Task: estimate the GGA-PBEsol result for the (001) face of CoPtSi2 (space group P21) (4.7 Å thick film).
Answer: surface energy 1.03 J/m²